clean copper (100) surface, ordered monolayer of the amine C18H39N (R-NH2 → RNH2*, R = octadecyl), 5.26 molecules per square nanometre, with 2 in the computational cell | rev-vdW-DF2 (remark: this kind of calculation missed its lab check; such changes were mostly too negative; not every molecule is bonded to the surface) | change in work function on coating: -2.17 eV